{"formula": "TiAl6Zn4MgO16", "sg": "R-3m", "xc": "r²SCAN", "net magnetic moment μ [μB per atom]": 0.00}